DFT results

1. anatase titanium dioxide, +2.25% shear strain between [001] and [100]: GFN1-xTB (tight binding) strain energy 0.635 meV atom⁻¹, σ_shear 0.956 GPa
2. Ti₃Co₅Al₂ [P4/mmm], -1.2% biaxial strain in the (001) plane: PBEsol strain energy 2.830 meV atom⁻¹, average in-plane stress (tensile positive) -2.482 GPa
3. TaW₅Mo₄ [P4/mmm], +3% biaxial strain in the (001) plane, other dimensions held: r2SCAN strain energy 55.71 meV atom⁻¹, average in-plane stress (tensile positive) 17.73 GPa
4. SnGe₁₁ [C222], -1.5% biaxial strain in the (010) plane: PET-OMat-S (machine-learned potential) strain energy 3.532 meV atom⁻¹, average in-plane stress (tensile positive) -1.534 GPa
5. Rb₂GeClBr₅ [I4mm], +0.8% biaxial strain in the (001) plane: PBEsol strain energy 0.184 meV atom⁻¹, average in-plane stress (tensile positive) 0.142 GPa
6. Ca₃Ga₃Si₂SbO₁₄ [P321], +1.5% biaxial strain in the (0001) plane: r2SCAN strain energy 2.681 meV atom⁻¹, average in-plane stress (tensile positive) 2.645 GPa
7. ordered Sr₀.₇₅Ca₀.₂₅Se [Pm3̄m], +1.12% shear strain between [110] and [001]: PBEsol strain energy 0.243 meV atom⁻¹, σ_shear 0.250 GPa
8. atokite (Pd₃Sn), -1% biaxial strain in the (001) plane: PET-OMat-S (machine-learned potential) strain energy 1.935 meV atom⁻¹, average in-plane stress (tensile positive) -1.928 GPa